r²SCAN predicts that Sc5Pd2As (I4/mcm) has a number of 3d electrons per scandium atom in filled states of 1.8, a Sc 3d-band center vs. EF (occupied states) of -1.71 eV, a number of 4d electrons per palladium atom in filled states of 9.3, a Pd 4d-band center vs. EF (occupied states) of -3.84 eV, a number of 4s electrons per arsenic atom in filled states of 1.6 and an As 4s-band center vs. EF (occupied states) of -11.46 eV.

r2SCAN+rVV10 predicts that sodium actinium iodide (NaAcI₄) (C2/m) has a number of 6d electrons per actinium atom in filled states of 1.8, a number of 5f electrons per actinium atom in filled states of 0.5, a DOS-weighted average of E − E_VBM over occupied Ac 5f states of -2.09 eV, a number of 5p electrons per iodine atom in filled states of 5.3 and a DOS-weighted average of E − E_VBM over occupied I 5p states of -1.33 eV.

r2SCAN+rVV10 gives AuSBr (P2₁/c) a number of 5d electrons per gold atom in filled states of 9.2, a DOS-weighted average of E − E_VBM over occupied Au 5d states of -4.05 eV, a number of 3p electrons per sulfur atom in filled states of 4.4, a DOS-weighted average of E − E_VBM over occupied S 3p states of -3.16 eV, a number of 4p electrons per bromine atom in filled states of 5.4 and a DOS-weighted average of E − E_VBM over occupied Br 4p states of -1.69 eV.

r²SCAN predicts that Ni2InSn2 (Pmmn) has a number of 5s electrons per tin atom in filled states of 1.4, a Sn 5s-band center vs. EF (occupied states) of -8.10 eV, a number of 5p electrons per tin atom in filled states of 2.7 and a Sn 5p-band center vs. EF (occupied states) of -4.13 eV.

r²SCAN gives intermetallic YV₂Fe₅Co₅ (Imm2) a number of 4d electrons per yttrium atom in filled states of 2.4, an Y 4d-band center vs. EF (occupied states) of -2.51 eV, a number of 3d electrons per vanadium atom in filled states of 4.0, a V 3d-band center vs. EF (occupied states) of -2.22 eV, a number of 3d electrons per iron atom in filled states of 6.7 and a Fe 3d-band center vs. EF (occupied states) of -2.84 eV.

r²SCAN predicts that intermetallic La₂ScAg (Imm2) has a number of 4d electrons per silver atom in filled states of 9.7 and an Ag 4d-band center vs. EF (occupied states) of -5.06 eV.

r²SCAN predicts that intermetallic Ti₂Ni₂Zn (P4/mbm) has a number of 3d electrons per titanium atom in filled states of 3.1, a Ti 3d-band center vs. EF (occupied states) of -2.06 eV, a number of 3d electrons per nickel atom in filled states of 8.8, a Ni 3d-band center vs. EF (occupied states) of -2.54 eV, a number of 3d electrons per zinc atom in filled states of 9.9 and a Zn 3d-band center vs. EF (occupied states) of -7.11 eV.

r2SCAN+rVV10 predicts that OsTl₂Br₄F₂ (C2/m) has a number of 6s electrons per thallium atom in filled states of 2.0, a DOS-weighted average of E − E_VBM over occupied Tl 6s states of -4.16 eV, a number of 6p electrons per thallium atom in filled states of 0.6, a DOS-weighted average of E − E_VBM over occupied Tl 6p states of -3.15 eV, a number of 5d electrons per osmium atom in filled states of 5.9 and a DOS-weighted average of E − E_VBM over occupied Os 5d states of -3.31 eV.

r2SCAN+rVV10 gives C₁₃H₁₅NO₄S (P2₁) a number of 2p electrons per carbon atom in filled states of 2.6, a DOS-weighted average of E − E_VBM over occupied C 2p states of -5.12 eV, a number of 1s electrons per hydrogen atom in filled states of 0.7, a DOS-weighted average of E − E_VBM over occupied H 1s states of -5.42 eV, a number of 2p electrons per oxygen atom in filled states of 4.3 and a DOS-weighted average of E − E_VBM over occupied O 2p states of -4.50 eV.

r²SCAN predicts that intermetallic Ti₂IrGa (Cmmm) has a number of 4p electrons per gallium atom in filled states of 2.6 and a Ga 4p-band center vs. EF (occupied states) of -3.22 eV.

r2SCAN+rVV10 gives bismuth antimonide (BiSb₂) (Cm) a number of 6s electrons per bismuth atom in filled states of 1.9, a Bi 6s-band center vs. EF (occupied states) of -11.18 eV, a number of 6p electrons per bismuth atom in filled states of 3.0, a Bi 6p-band center vs. EF (occupied states) of -3.26 eV, a number of 5s electrons per antimony atom in filled states of 1.8 and a Sb 5s-band center vs. EF (occupied states) of -9.31 eV.

r²SCAN predicts that Pd₄TiZrHfAs₄ (Pm) has a number of 5d electrons per hafnium atom in filled states of 3.0, a Hf 5d-band center vs. EF (occupied states) of -3.15 eV, a number of 4d electrons per zirconium atom in filled states of 3.1, a Zr 4d-band center vs. EF (occupied states) of -3.02 eV, a number of 3d electrons per titanium atom in filled states of 2.8 and a Ti 3d-band center vs. EF (occupied states) of -2.20 eV.